LAK ΔSCF on r2SCAN geometries predicts that an In atom (neighbours O at 2.14, 2.14, 2.17, 2.20 and 2.23 Å; nearest metal Zn at 3.13 Å; 2.63 Å from the defect) at interstitial H (charge +1; as a hydroxyl; nearest metals Ga at 2.3 Å, Ga at 2.4 Å, In at 2.6 Å, Ga at 3.0 Å and Ga at 3.0 Å) in InGaZnO4 (amorphous, quench rate = 3 K/ps) (remark: not checked against measurements; a learned potential made the glass; without the cell's charged background, about 0.2 eV higher per unit of positive charge) has an E_B(In 3d) − ⟨E_B(In 3d, defect-free film)⟩ of 0.60 eV.
rev-vdW-DF2 predicts that the BH2N(C(CH3)(NCH3))(CH3) adsorbate on the Ru(0001) slab has a longest N-C bond length in the adsorbate of 1.48 Å and a length of the C–C bond in the adsorbed state of 1.51 Å.
ωB97M-V//r2SCAN+rVV10 gives the reaction N-H* + AlMe3 → N-AlMe2* + CH4 (first ligand exchange) on NH2/NH-terminated β-Si3N4(0001) (6.0 NH2 nm⁻², 6.0 NH nm⁻²) (1.50 nm² surface cell) (remark: not checked against measurements) a pre-reaction adsorption energy, negative when bound of -1.46 eV, a reaction energy after desorption of the gaseous product, relative to the separated reactants of -1.33 eV, a reaction energy at the most stable site found, from separated reactants to separated products of -1.80 eV, a pre-desorption reaction energy, from separated reactants to adsorbed products of -1.50 eV and a desorption energy of the gaseous product of 0.17 eV.
r2SCAN+rVV10//rev-vdW-DF2 predicts that the reaction SiClF2* → SiClF* + F* on Si-terminated Mo3Si(110) (remark: the same calculation in rev-vdW-DF2 missed its lab check) has an intrinsic activation energy of the surface step, from the adsorbed reactant of 0.75 eV.
rev-vdW-DF2//r2SCAN+rVV10 gives SiH3Cl adsorbate on a hydroxylated monoclinic ZrO2(-111) surface with a bridging OH coverage of 4.5 per nm² (intact molecule, surface coverage 0.75 nm^-2) (remark: not checked against measurements; a bond of the surface opens) an adsorption energy E_ads (negative = exothermic) of -1.26 eV.
r2SCAN on r2SCAN+rVV10 geometries predicts that the reaction Si-CH3 + H2 → Si-H + CH4 of one molecule with one Si-CH3 bond in porous organosilicate glass (SiCOH) with two methyl groups to three Si (modelled as Si27C18O45H54) (mean over 3 typical bonds) (remark: the same calculation in r2SCAN+rVV10 missed its lab check on reaction energies; the glass is a bond-switching model) has an E(reacted glass) + E(gas-phase by-product) − E(pristine glass) − E(gas-phase reactant) of -0.13 eV.
hybrid DFT (HSE06) predicts that O interstitial in amorphous In-Ga-O (In:Ga = 1:2) (peroxide configuration when the defect charge is 0, one O coordinated by two Ga (1.97, 1.99 Å), the other by Ga (2.13 Å) and In (2.23 Å)) (remark: a learned potential made the glass; not checked against measurements, and a related check on crystals missed; a single hole may be bound too weakly; one site in one model) has an effective Hubbard correlation energy U of the defect of -1.03 eV.
rev-vdW-DF2 predicts that the reaction Ti(N(CH3)2)2Cl* + Al(CH3)2Cl2* → Ti(N(CH3)2)2(CH3)Cl* + Al(CH3)Cl2* on Al-terminated γ-TiAl(110) (remark: this method puts whole depositions too far uphill) has a Δ_rE for separately adsorbed species of -0.23 eV.
r2SCAN-D4//ωB97X-D3(BJ) predicts that the product complex of the gas-phase reaction MoOF4 + Si(NH2)3 → MoOF3 + SiF(NH2)3 (doublet; second reactant: a molecular model of a K centre, which is a threefold Si with an unpaired electron; surface modeled: silicon nitride) (remark: not checked against measurements) has an enthalpy change from the free reactants at 298 K of -364.3 kJ/mol.
DFT-PBEsol gives the band of the Ge-H stretch of GeH2 bonded to two Si (the higher in wavenumber of 2 such; one mode per cell) at the reacting site before the step Cl* + H* → HCl(g) (with one atom from each of two neighbouring top atoms that aren't dimerised (SiH-Cl and GeH-H); each site atom also has an outer H) on H/Si(001)-(2×1) (fully covered apart from the reacting sites) (cell area 2.4 nm²) (remark: not checked against measurements) an out-of-plane IR intensity per cell of 2.8 km/mol.
LDA on r2SCAN geometries gives glide on (111) with slip vector 1/2[1-10] in cadmium telluride (CdTe) (F-43m) (shuffle set, 3% compressive strain normal to the slip plane, including work against the constant normal stress) (remark: not checked against measurements) an unstable stacking-fault energy, relaxed only along the normal of 460 mJ/m².
a mean-field microkinetic model on RPBE//rev-vdW-DF2 (worse than guessing on published processes) gives thermal ALD of RuAl on Al-terminated RuAl(100) from RuCl4, then Al(CH3)2Cl, then H2 (doses: 10 Pa for 2 s then 100 Pa for 10 s then 100 Pa for 10 s, with 5 s purges) (remark: this model missed its lab check; growth from the precursor alone may be false; saturation is unsure, as dense layers rebuild the surface) an onset temperature of the ALD window in a scan from 50 to 400 °C of 250 °C and a maximum ALD window temperature in a 50–400 °C scan of 250 °C.